First-principles data

1. non-crystalline La2Si2O7, reaction Si-O + NH3 → Si-NH2 + H-O of one molecule with one Si-O bond, at one 1.64 Å bond picked for a low product, with the attacked Si bonded to 4 O, and the leaving O to 1 Si and 2 La at angles of 86° and 165° to the bond: rev-vdW-DF2 on r²SCAN+rVV10 geometries (remark: not checked against measurements; a learned potential made the glass; other bonds change too; the search is unsure in glasses with a metal) energy of the molecule beside the bond before it reacts (relative to the free gas and the empty glass) -0.99 eV
2. amorphous In-Ga-Zn oxide (In:Ga:Zn = 1:2:1), O atom (bonded to 1 In, 1 Ga and 1 Zn; 3.12 Å from the defect) at an O vacancy holding one H (charge -1; as H on metal; the missing O was bonded to 2 In and 1 Ga; nearest metals Zn at 1.6 Å, Ga at 1.7 Å, In at 2.3 Å, In at 2.5 Å and In at 3.7 Å): LAK on r²SCAN geometries (remark: such values missed their lab check; a learned potential made the glass; metals trap two of the electrons, and in HSE06 such forms are almost never as stable as charge +1) quadrupole coupling C_Q of ¹⁷O 5.13 MHz
3. diffusion of the pair of substitutional Sn and a vacancy on Al sites in bulk CsCl-type IrAl: r2SCAN meta-GGA (remark: not checked against measurements) migration barrier 2.53 eV
4. chlorinated monoclinic HfO2(-111), with 2.3 terminal Cl and 6.9 bridging Cl per nm², recoil ejection of HfCl from the surface, kick along the outward normal to the group HfCl as a whole with ligands that it shared with its neighbours, which has 4 Hf-O, 2 Hf-Cl and 2 Cl-Hf bonds to the surface and whose Hf lies 2.16 Å below the highest atom, 1.31 nm² cell at 0 K: r2SCAN meta-GGA mean Bader charge of the Cl bonded to it (before the kick) -0.65 e, mean Bader charge of the Hf bonded to it (before the kick) 2.58 e, mean Bader charge of the O bonded to it (before the kick) -1.27 e
5. 4H-silicon carbide, pair made of B substituting for Si and Cl substituting for C (BSi–ClC), 4H polytype, charge +1, spin 1/2, on the hexagonal site of C and the quasi-cubic site of Si, about C1 symmetry, nucleus: Si with 4 C at 1.89 to 1.90 Å and 1 Si at 2.64 Å, 2.64 Å from the atom with the most spin: DD-PBE0 on HSE06 geometries net spin on the atom (in its Voronoi cell) 0.052 electrons
6. ordered Hf0.5Zr0.5O2 (Pc), pair made of Sc substituting for Hf and Si substituting for Hf (ScHf–SiHf), polar orthorhombic phase, Hf and Zr in alternate (001) planes, charge -1, atom: Si with 4 O at 1.65 to 1.69 Å, part of the defect: r2SCAN meta-GGA Bader charge of Si (ground state) 3.15 e
7. monolayer SnSe2 on a polar monolayer of α-In2Se3-type In2Te3, 2×2 on √3×√3 cells, rotated by 30°, the polar layer strained to fit, the polar layer's dipole towards SnSe2, which lies on its fourfold side: rev-vdW-DF2 (remark: not checked against measurements; rough, as the gap is nearly or fully closed; sensitive to the choice of valence shells) interlayer binding energy 13.59 meV/Å², interlayer spacing between the facing atomic planes 3.430 Å
8. rhombohedral YOF (R-3m), interstitial Ni: DD-RSH-CAM (remark: a lower state may be missing; the carriers may be the host's own; a charge may not be stable; a further charge may be stable; this method missed its lab check) highest stable charge 4 e